DFT results

Within CCSD(T)//PBE0-D3(BJ), the gas-phase reaction Zr(NMe2)3(acac) → Zr(NMe2)3 + acac (acac: acetylacetonato) (remark: not checked against measurements) is found to have a bond dissociation enthalpy (BDE) at 298 K of 508.2 kJ mol⁻¹.
the gas-phase reaction Sr(NH2)2 → Sr(NH2) + NH2 was studied in CCSD(T)//PBE0-D3(BJ) (remark: not checked against measurements), where its bond dissociation enthalpy (BDE) at 298 K equals 303.1 kJ mol⁻¹.
Within PBE0-D3(BJ), the gas-phase reaction AlMeCl2(NMe3) → AlMeCl2 + NMe3 (remark: this method missed its lab check) is found to have a bond dissociation enthalpy (BDE) at 298 K of 154.1 kJ mol⁻¹ and a molar reaction entropy Δ_rS_m at 298 K and 1 bar of 173 J/(mol K).
the gas-phase reaction PPhCl2 → PCl2 + Ph was studied in CCSD(T)//PBE0-D3(BJ) (remark: not checked against measurements), where its bond dissociation enthalpy (BDE) at 298 K equals 334.1 kJ mol⁻¹.
the gas-phase reaction GeCl2(NCMe) → GeCl2 + MeCN (NCMe: acetonitrile) was studied in ωB97M-V//PBE0-D3(BJ) (remark: not checked against measurements), where its bond dissociation enthalpy (BDE) at 298 K equals 42.8 kJ mol⁻¹, its reaction free energy at 298 K and 1 bar equals 8 kJ mol⁻¹, its reaction free energy at 500 K and 1 bar equals -19 kJ mol⁻¹ and its reaction free energy at 700 K and 1 bar equals -45 kJ mol⁻¹.
the gas-phase reaction PH → P + H was studied in PBE0-D3(BJ), where its bond dissociation enthalpy (BDE) at 298 K equals 300.8 kJ mol⁻¹ and its molar reaction entropy Δ_rS_m at 298 K and 1 bar equals 82 J/(mol K).
Within PBE0-D3(BJ), the gas-phase reaction SnMe3(SiH3) → SnMe3 + SiH3 is found to have a bond dissociation enthalpy (BDE) at 298 K of 274.2 kJ mol⁻¹ and a molar reaction entropy Δ_rS_m at 298 K and 1 bar of 160 J/(mol K).
the gas-phase reaction SiCl3(NMe2) → SiCl2(NMe2) + Cl was studied in PBE0-D3(BJ), where its bond dissociation enthalpy (BDE) at 298 K equals 449.3 kJ mol⁻¹ and its molar reaction entropy Δ_rS_m at 298 K and 1 bar equals 142 J/(mol K).
Within ωB97M-V//PBE0-D3(BJ), the gas-phase reaction Sb(NHtBu)3 → Sb(NHtBu)2 + NHtBu (remark: not checked against measurements) is found to have a bond dissociation enthalpy (BDE) at 298 K of 259.0 kJ mol⁻¹, a reaction free energy at 298 K and 1 bar of 198 kJ mol⁻¹, a reaction free energy at 500 K and 1 bar of 154 kJ mol⁻¹ and a reaction free energy at 700 K and 1 bar of 110 kJ mol⁻¹.
Within CCSD(T)//PBE0-D3(BJ), the gas-phase reaction BH2(SiH3) → BH2 + SiH3 (remark: not checked against measurements) is found to have a bond dissociation enthalpy (BDE) at 298 K of 355.7 kJ mol⁻¹.
Within ωB97M-V//PBE0-D3(BJ) in PySCF, the gas-phase reaction ZnMeBr → ZnMe + Br is found to have a bond dissociation enthalpy (BDE) at 298 K of 396.5 kJ mol⁻¹.
Within ωB97M(2)//PBE0-D3(BJ), the gas-phase reaction IrBr4 → IrBr3 + Br (remark: not checked against measurements; a ground state's spin is unsure) is found to have a bond dissociation enthalpy (BDE) at 298 K of 188.4 kJ mol⁻¹.
Within PBE0-D3(BJ), the gas-phase reaction InMe3(SMe2) → InMe3 + Me2S (remark: this method missed its lab check) is found to have a bond dissociation enthalpy (BDE) at 298 K of 55.3 kJ mol⁻¹ and a molar reaction entropy Δ_rS_m at 298 K and 1 bar of 149 J/(mol K).
the gas-phase reaction InHEt2 → InHEt + Et was studied in PBE0-D3(BJ) (remark: not checked against measurements), where its bond dissociation enthalpy (BDE) at 298 K equals 230.3 kJ mol⁻¹ and its molar reaction entropy Δ_rS_m at 298 K and 1 bar equals 183 J/(mol K).
the gas-phase reaction ZnMe(NEtMe) → ZnMe + NEtMe was studied in ωB97M(2)//PBE0-D3(BJ) (remark: not checked against measurements), where its bond dissociation enthalpy (BDE) at 298 K equals 305.0 kJ mol⁻¹.
the gas-phase reaction Cu(acac)(NMe3) → Cu(acac) + NMe3 (acac: acetylacetonato) was studied in ωB97M-V//PBE0-D3(BJ) (remark: this method missed its lab check), where its bond dissociation enthalpy (BDE) at 298 K equals 120.2 kJ mol⁻¹, its reaction free energy at 298 K and 1 bar equals 73 kJ mol⁻¹, its reaction free energy at 500 K and 1 bar equals 38 kJ mol⁻¹ and its reaction free energy at 700 K and 1 bar equals 5 kJ mol⁻¹.